Simulation summary

Al₄In₇GaN₁₂ (P3m1) by GGA-PBEsol → direction-averaged hole mass mh (harmonic mean) 0.213 m0
Ba₃HfSn₂O₉ (Cmmm) by GGA-PBE (remark: doubtful) → direction-averaged hole mass mh (harmonic mean) 1.096 m0
tetragonal Ruddlesden-Popper Sr₃Hf₂O₇ (I4/mmm) by LAK → direction-averaged hole mass mh (harmonic mean) 1.436 m0
ZnBiSbTe₄, atomically thin sheet by GGA-PBEsol → direction-averaged hole mass mh (harmonic mean) 0.363 m0
tetragonal perovskite BTO by r2SCAN+SOC (remark: doubtful) → direction-averaged hole mass mh (harmonic mean) 1.229 m0
Rb2PtS2 (Immm), -1.2% uniaxial strain along [100] by GGA-PBE (remark: doubtful) → direction-averaged hole mass mh (harmonic mean) 1.418 m0
SeI₂ (selenium diiodide) (P4₂/mnm) by rSCAN → direction-averaged hole mass mh (harmonic mean) 1.327 m0
ScGe2SbTe5 (P3m1) by rev-vdW-DF2 → direction-averaged hole mass mh (harmonic mean) 0.128 m0
Mg₃Cd₃P₄ (P4̄2m) by LDA (remark: doubtful: the gap is so narrow that the bands may be inverted) → direction-averaged hole mass mh (harmonic mean) 0.129 m0
matlockite-type SrFBr (P4/nmm) by GGA-PBEsol (remark: doubtful) → direction-averaged hole mass mh (harmonic mean) 1.171 m0
Ge₂SSe (Pmn2₁) by GGA-PBE → direction-averaged hole mass mh (harmonic mean) 0.374 m0
SiC (silicon carbide) (P6₃/mmc) by GFN1-xTB (tight binding) (remark: doubtful) → direction-averaged hole mass mh (harmonic mean) 1.734 m0 [measured: SiC (6H, P63mc): hole mass = 1 m_e (single overall value)]
AlB₅P₆ (Cm), +1.6% uniaxial deformation along [100], cell otherwise fixed by GGA-PBE → direction-averaged hole mass mh (harmonic mean) 0.307 m0, ΔE vs. the undeformed cell 3.043 meV per atom, longitudinal stress in uniaxial tension (+) or compression (−) 4.699 GPa
Cs₄SeS₄ (P4̄3m) by PBEsol+D3(BJ) (remark: doubtful) → direction-averaged hole mass mh (harmonic mean) 5.115 m0
GaP (gallium(III) phosphide) (R3̄m), at p = 12 GPa by GLLB-SC → direction-averaged hole mass mh (harmonic mean) 0.271 m0 [measured: GaP (F-43m) at ambient pressure: hole mass = 0.6 m_e (weighted average)]
B1 rubidium iodide, at p = 4.5 GPa by r²SCAN → direction-averaged hole mass mh (harmonic mean) 0.850 m0
AlB3N4 (Amm2), at 1.5 GPa by rVV10 (remark: doubtful) → direction-averaged hole mass mh (harmonic mean) 1.347 m0
CsRbTeI₆ (F4̄3m), +3% strain applied along the [001] axis by LDA (remark: doubtful) → direction-averaged hole mass mh (harmonic mean) 0.663 m0
HAlO2, sheet, +2.4% uniaxial strain in its plane, at right angles to a shortest lattice vector by GGA-PBE (remark: doubtful: the differences between the cells may be largely numerical noise or rounding) → direction-averaged hole mass mh (harmonic mean) 0.756 m0
GaB₅N₆ (P6̄2m), -2.4% equibiaxial strain in (112̄0), other strain components zero by LDA → direction-averaged hole mass mh (harmonic mean) 0.914 m0
GaAlSb₂ (Pmc2₁) by MS2 → direction-averaged hole mass mh (harmonic mean) 0.148 m0
Cd₂ZnS₃ (I4̄m2) by LDA → direction-averaged hole mass mh (harmonic mean) 0.308 m0
GeSi₅N₈ (Pm) by MS2 → direction-averaged hole mass mh (harmonic mean) 1.093 m0
NaLaZr₂O₆ (I4̄2m), +1.5% isotropic strain within the (001) plane by GGA-PBE → direction-averaged hole mass mh (harmonic mean) 1.341 m0, ΔE vs. the undeformed cell 4.731 meV per atom, ⟨σ∥⟩ (tension positive) 3.843 GPa